{"formula": "Mg5CdS6", "sg": "C2/m", "case": "(10-1) slab", "xc": "r²SCAN+rVV10", "surface energy σ [J m-2]": 0.60}
{"formula": "Sn8Ge15RuO48", "sg": "P1", "case": "(-111) slab", "xc": "r2SCAN meta-GGA", "surface energy σ [J m-2]": 0.96}
{"formula": "HoTlIn", "sg": "Cmmm", "case": "(110) surface", "xc": "r2SCAN meta-GGA", "surface energy σ [J m-2]": 0.91}
{"formula": "Ca8Ta11SbO38", "sg": "P2", "case": "(101) slab", "xc": "r2SCAN meta-GGA", "surface energy σ [J m-2]": 1.06}
{"formula": "Zn16Ge15SiO48", "sg": "R3", "case": "(0001) surface", "xc": "r2SCAN meta-GGA", "surface energy σ [J m-2]": 0.61}
{"formula": "PbTi(BO3)2", "sg": "R-3", "case": "(10-17) surface", "xc": "r2SCAN meta-GGA", "surface energy σ [J m-2]": 0.55}
{"formula": "ZrCrMn", "sg": "Pm", "case": "(110) slab", "xc": "r2SCAN meta-GGA", "surface energy σ [J m-2]": 2.02}
{"formula": "GeSi2S6", "sg": "C2/c", "case": "(11-1) slab", "xc": "r2SCAN meta-GGA", "surface energy σ [J m-2]": 0.17}